formula & space group & system & functional & remark & result \\
\hline
Ti$_{3}$In & Pm$\bar{3}$n, #223 & Mg dopant on an In site ($\mathrm{Mg_{In}}$), 1 in every 8 substituted & r²SCAN & - & average DOS within approximately ±0.4 eV of the Fermi level 1.341 states/eV per atom \\
ZrVO4 & P2/c & neutral Cu interstitial, 24-atom cell & r²SCAN & - & largest displacement magnitude among host-lattice atoms 0.162 Å \\
LiHTe & Pmc2$_{1}$, #26 & (110)-oriented surface, 11.2 Å thick layer & GGA-PBEsol & - & slab thickness between the outermost nuclei 10.47 Å; min. internuclear distance 1.676 Å \\
V2Fe & P-3m1 & (11-20) surface, 8.1 Å film & r²SCAN+rVV10 & - & work function φ 4.8 eV \\
WSSe & P$\bar{6}$m2, #187 & Mo dopant on a W site ($\mathrm{Mo_{W}}$) (next to 6 S), 1 in every 8 substituted & rev-vdW-DF2 & - & ΔE$_{sub}$ -0.2 eV \\
KLaS2 & R-3m & (11-20) surface, 8.5 Å film & PET-MAD-S 1.6 (machine-learned potential) & - & surface energy σ 0.7 J m⁻² \\
Sr$_{2}$TiPd$_{3}$As$_{4}$ & P$\bar{4}$m2, #115 & - & GGA-PBEsol & - & elastic stiffness constant C$_{33}$ 135.5 GPa; elastic stiffness constant C$_{44}$ 34.18 GPa; isotropic Poisson ratio (VRH) 0.351 \\
InBiO$_{4}$ & P2/c, #13 & neutral O monovacancy ($\mathrm{V_{O}}$) (next to 2 Bi and 1 In), periodic cell with 24 atoms & HSE & - & mean radial displacement of the defect's first coordination shell (positive outward) 0.067 Å; largest displacement magnitude among host-lattice atoms 0.237 Å \\
Rb5AgAs2 & R-3m & - & LDA & - & theoretical lowest direct band-gap energy E$_{dir}$ 0.505 eV \\
La$_{7}$YCo$_{3}$ & P3, #143 & neutral antisite Y on the La sublattice ($\mathrm{Y_{La}}$) (site 3 of 3), 33 atoms per supercell, pure elements as reference & HSE & doubtful: it includes the strain energy of another functional's geometry & E$_{form}$ -0.1 eV \\
YP$_{5}$ & P2$_{1}$/m, #11 & Ca dopant on an Y site ($\mathrm{Ca_{Y}}$), 1 in every 6 substituted & WC & - & theoretical E$_{LUMO}$ − E$_{HOMO}$ 0.000 eV \\
Ca$_{2}$Ga$_{2}$O$_{5}$ & Ima2, #46 & C dopant on an O site ($\mathrm{C_{O}}$) (4-fold site), 1 in every 20 substituted & LDA & doubtful: it includes the strain energy of another functional's geometry & ΔE$_{sub}$ 9.1 eV \\
La$_{2}$NiSn$_{4}$ & Amm2, #38 & (010)-oriented surface, 9.0 Å thick layer & r²SCAN & - & work function φ 3.8 eV \\
InGa4AlP6 & C2 & Sn substituting for In, 1 in 4 & GGA-PBEsol & doubtful & ΔE$_{sub}$ 1.1 eV \\
HfZrSn$_{2}$S$_{8}$ & I$\bar{4}$m2, #119 & (100)-oriented surface, 4.2 Å thick layer & r²SCAN & - & E$_{vac}$ − E$_{VBM}$ 6.1 eV \\
VCr$_{4}$Al & - & (101)-cut slab, roughly 8 Å in thickness, outermost Cr sites occupied by Fe & WC & doubtful & theoretical band gap 0.0 eV \\
Hf3Co4Ge2Si2 & C2/m & V substituting for Hf (6-fold site), 1 in 9 & r²SCAN & - & ΔE$_{sub}$ 1.7 eV \\
Ca$_{5}$NbN$_{4}$F$_{2}$ & Amm2, #38 & - & GGA-PBEsol & - & average DOS within approximately ±0.4 eV of the Fermi level 0.204 states/eV per atom \\
Ba$_{2}$ScO$_{4}$ & I4/mmm, #139 & - & HSE & doubtful: it includes the strain energy of another functional's geometry & formation energy -2.7 eV atom⁻¹ \\
Ca$_{2}$MgCu$_{2}$ & P$\bar{3}$m1, #164 & neutral H interstitial ($\mathrm{H_{i}}$), periodic cell with 30 atoms & GGA-PBEsol & - & average DOS within approximately ±0.4 eV of the Fermi level 0.643 states/eV per atom \\
MgIn$_{2}$ & C2/c, #15 & (001)-oriented surface, 6.9 Å thick layer & r²SCAN & - & work function φ 4.0 eV \\
Ba$_{2}$MgBiO$_{6}$ & Fm$\bar{3}$m, #225 & neutral H interstitial ($\mathrm{H_{i}}$), 30 atoms per supercell, pure elements as reference & PET-OMat-S (machine-learned potential) & - & E$_{form}$ -1.8 eV \\
SnP$_{2}$O$_{6}$F$_{2}$ & P$\bar{3}$, #147 & 2D sheet, 1L nanosheet & r²SCAN+D3(BJ) & - & E$_{vac}$ − E$_{VBM}$ 9.0 eV \\
HfSnS2Se2 & P3m1 & Br substituting for Se (site 2 of 4), 1 in 16 & PET-MAD-S 1.6+D3(BJ) (machine-learned potential) & - & ΔE$_{sub}$ -0.8 eV \\
Sr6ZnBi2 & P31m & neutral Sr vacancy (11-fold site), 27-atom cell, from the pure elements & LDA & doubtful: it includes the strain energy of another functional's geometry & E$_{form}$ 1.0 eV \\
Al$_{4}$B$_{2}$As$_{3}$Sb$_{3}$ & Cm, #8 & Ge dopant on a Sb site ($\mathrm{Ge_{Sb}}$) (site 2 of 3), 1 in every 9 substituted & HSE & - & theoretical largest spacing between adjacent energy levels near the Fermi level 0.458 eV; theoretical E$_{LUMO}$ − E$_{HOMO}$ 0.000 eV \\
Ba$_{4}$GeTeI$_{2}$ & P2/m, #10 & neutral antisite Ge on the Te sublattice ($\mathrm{Ge_{Te}}$), periodic cell with 32 atoms & r²SCAN & - & net μ$_{spin}$ per cell 2 Bohr magnetons; largest local spin magnetic moment μ$_{spin}$ 0.381 Bohr magnetons \\
HfPdNiAl & P$\bar{3}$m1, #164 & neutral antisite Pd on the Hf sublattice ($\mathrm{Pd_{Hf}}$), 32 atoms per supercell, pure elements as reference & MACE-MPA-0 (machine-learned potential) & - & E$_{form}$ 1.5 eV \\
RuRh$_{2}$Co$_{2}$Al$_{5}$ & Cm, #8 & (010)-oriented surface, 8.2 Å thick layer & r²SCAN+rVV10 & - & average DOS within approximately ±0.2 eV of the Fermi level 0.541 states/eV per atom \\
Li2RaSnSe4 & I-42m & (100) surface, 7.1 Å film & GGA-PBEsol & - & theoretical band gap 2.1 eV \\
Ti$_{3}$Ga$_{5}$ & Pmmm, #47 & W dopant on a Ti site ($\mathrm{W_{Ti}}$) (next to 8 Ga and 4 Ti), 1 in every 12 substituted & r²SCAN+rVV10 & doubtful: it includes the strain energy of another functional's geometry & ΔE$_{sub}$ 1.3 eV \\
Sr$_{2}$PtCd$_{3}$Ga$_{4}$ & P$\bar{4}$m2, #115 & - & WC & - & average DOS within approximately ±0.4 eV of the Fermi level 0.436 states/eV per atom \\